Computed values

Calculations on K2U7O22 (potassium uranium oxide) [Pbam, #55] with r²SCAN shifted to the HSE06 gap yield a refractive index for 589 nm light polarised parallel to the a-axis of 2.05, a refractive index along the b axis at 589 nm of 2.10 and a refractive index nc at 589 nm of 2.06. Calculations on Cu(SO4)2 [C2/m, #12] with r²SCAN+rVV10 yield a TN of 6.0 K, a T_MFA of 13 K, a Curie-Weiss temperature θCW of 9.9 K, a magnon bandwidth of 12 meV, a maximum magnon propagation speed of 1.5 km s⁻¹ and a magnon velocity (minimum) of 0.52 km s⁻¹. With r²SCAN+U, we obtain for Li2CuF4 (lithium copper fluoride) [P4122, #91] a distance to the convex hull of 3 meV/atom and a density of 3.55 g/cm^3. Calculations on Ca2Ga3Sn intermetallic [Cm, #8] with r2SCAN meta-GGA yield a reflectance at 450 nm of 60 %, a reflectance at 550 nm of 57 %, a reflectance at 633 nm of 51 % and a reflectance at 650 nm of 52 %. Calculations on Ba2Zn3Al5 [Ibam] with r2SCAN meta-GGA yield a hyperbolic window width of 0.00 eV and an average interband contribution to Im(ε) in the 800–2500 nm range of 22. With r2SCAN meta-GGA, we obtain for MoNiRh2 intermetallic [Pmmn, #59] an unscreened Drude plasma frequency ħω_p of 3.72 eV, a minimum Drude plasma frequency over polarization directions of 2.98 eV, a first (lowest) plasmon energy of 9.81 eV, a solar absorptivity of the opaque material of 33 %, a visible light transmittance of a 10 nm film of 7 % and a hyperbolic window width of 0.00 eV. Calculations on Sc3Mg2Ni3 [P63/mcm] with r2SCAN meta-GGA yield an ε′(633 nm) of -6.9 and an ε″(633 nm) of 17. With r2SCAN meta-GGA, we obtain for La11Ni4Si6 [C2/m] a Si 3p orbital occupancy per atom of 3.1 and a normalized first moment of the occupied Si 3p projected density of states about EF of -1.70 eV.